Simulation summary

## orthorhombic Hf2N4Zr [Cmcm, orthorhombic], (001)-oriented surface
r²SCAN results
surface energy: 1.57 J/m²

## cubic La4O19Rh6 [I23, cubic], (211)-oriented surface
r²SCAN results
surface energy: 1.30 J/m²

## tetragonal O4Pb2Ti [P4_2/mbc, tetragonal], (100)-oriented surface
r²SCAN results
surface energy: 0.40 J/m²

## rhombohedral HgIn [R-3m, rhombohedral], (01-12)-oriented surface
r2SCAN+rVV10 results
surface energy: 0.52 J/m²

## monoclinic AsCs2RbTe3 [C2/c, monoclinic], (331)-oriented surface
r2SCAN+rVV10 results
remark: perhaps lowered by a distortion
surface energy: 0.31 J/m²

## triclinic Se5Te [P1, triclinic], (100)-oriented surface
r2SCAN+rVV10 results
surface energy: 0.21 J/m²

## PdAgAu [Cmmm], (511) surface
r²SCAN results
surface energy: 1.26 J/m²

## CoBe2Si3 [I4cm], (101) surface, no spin
r²SCAN results
surface energy: 1.07 J/m²